Computed values

monoclinic ZrSnS2Se2 [Pm, no. 6], free-standing 2D crystal, 3-layer by PBE+D3(BJ) => average distance from each atom to its closest neighbor 2.583 Å, thickness d from the bottommost to the topmost atom 15.06 Å, avg. interlayer spacing 5.969 Å
rhombohedral ordered SnSe0.5Te0.5 [R-3m, no. 166], (11-20) face, 6.5 Å thick by DFT (PBEsol) => average distance from each atom to its closest neighbor 2.926 Å, film thickness measured between the outermost atomic centers 4.308 Å, shortest interatomic contact 2.868 Å
rhombohedral tantalum vanadium carbide (TaVC2) [R-3m, no. 166], (11-20) face, 9.2 Å thick by DFT (PBE) => average distance from each atom to its closest neighbor 2.085 Å, film thickness measured between the outermost atomic centers 7.760 Å, shortest interatomic contact 1.955 Å
fluorite-type cobalt disilicide, (111) face, 12.3 Å thick by DFT (PBEsol) => average distance from each atom to its closest neighbor 2.288 Å, film thickness measured between the outermost atomic centers 10.49 Å, shortest interatomic contact 2.272 Å
In2GaAs2Sb [Cm], (010) surface, 4.3 Å film by r2SCAN meta-GGA => average distance from each atom to its closest neighbor 2.516 Å, film thickness measured between the outermost atomic centers 3.104 Å, shortest interatomic contact 2.394 Å
monoclinic Ba2BiTaO6, (010) face, 6.1 Å thick by DFT (PBE) => average distance from each atom to its closest neighbor 2.115 Å, film thickness measured between the outermost atomic centers 4.906 Å, shortest interatomic contact 1.846 Å
VF2 [P42/mnm], (001) surface, 6.6 Å film by DFT (PBE) => average distance from each atom to its closest neighbor 2.027 Å, film thickness measured between the outermost atomic centers 4.836 Å, shortest interatomic contact 2.017 Å
rhombohedral lithium silver germanide (Li2AgGe) [R-3m, no. 166], (10-11) face, 7.7 Å thick by DFT (PBE) => average distance from each atom to its closest neighbor 2.616 Å, film thickness measured between the outermost atomic centers 8.017 Å, shortest interatomic contact 2.570 Å
tetragonal ordered RuGe0.5Si0.5 [P4/mmm, no. 123], (110) face, 8.3 Å thick by DFT (PBEsol) => average distance from each atom to its closest neighbor 2.498 Å, film thickness measured between the outermost atomic centers 6.698 Å, shortest interatomic contact 2.459 Å
TiPdSi2 [P21/m], (010) surface, 5.3 Å film by DFT (PBE) => average distance from each atom to its closest neighbor 2.449 Å, film thickness measured between the outermost atomic centers 4.123 Å, shortest interatomic contact 2.360 Å
trigonal InAlPSb [P3m1, no. 156], (11-20) face, 8.6 Å thick by DFT (PBE) => average distance from each atom to its closest neighbor 2.483 Å, film thickness measured between the outermost atomic centers 7.264 Å, shortest interatomic contact 2.317 Å
trigonal ordered Mg0.5Zn0.5O [P3m1, no. 156], (11-20) face, 8.2 Å thick by DFT (PBE) => average distance from each atom to its closest neighbor 1.943 Å, film thickness measured between the outermost atomic centers 6.631 Å, shortest interatomic contact 1.887 Å
GeO2 (germania), (001) slab, ~9 Å thick, outermost O replaced by S by DFT (PBE) => average distance from each atom to its closest neighbor 1.917 Å, thickness d from the bottommost to the topmost atom 8.720 Å, separation between a replacement atom and the closest atom in the rest of the thin film 2.097 Å
hexagonal ordered Hf0.25Zr0.75N [P-6m2, no. 187], (11-20) face, 7.9 Å thick by DFT (PBEsol) => average distance from each atom to its closest neighbor 2.161 Å, film thickness measured between the outermost atomic centers 6.223 Å, shortest interatomic contact 2.066 Å
NaLiCl2 [P4/mmm], (110) surface, 10.7 Å film by DFT (PBEsol) => average distance from each atom to its closest neighbor 2.576 Å, film thickness measured between the outermost atomic centers 8.357 Å, shortest interatomic contact 2.433 Å
GeSiCSn [R3m], (11-20) surface, 3.8 Å film by DFT (PBE) => average distance from each atom to its closest neighbor 2.020 Å, film thickness measured between the outermost atomic centers 2.942 Å, shortest interatomic contact 1.798 Å